Simulation summary

| crystal | symmetry | case | theory | remark | conduction-band effective mass [m_e] |
|---|---|---|---|---|---|
| HgZnSSe | R3m | - | PBEsol | doubtful: the gap is so narrow that the bands may be inverted | 0.03 |
| Pb2SnHfO6 | #160 | -3% [11-20] uniaxial strain | PBE | - | 0.35 |